crystal	theory	local spin moment on Cu [Bohr magnetons]
francisite (BiCu3O2(SeO3)2Cl)	RPBE	0.58